Calculated properties

Interstitial Cl in Al3Ni (Pnma) was studied in PBEsol (remark: not checked against measurements; a host atom left its site as it relaxed), where its formation energy relative to that of Cl's most stable site (extreme Al-rich limit, where a native defect costs no energy) equals 1.52 eV, its formation energy relative to that of Cl's most stable site (extreme Ni-rich limit, where a native defect costs no energy) equals 1.38 eV and its formation energy relative to that of Cl's most stable site (chemical potentials midway between their two extremes) equals 1.08 eV.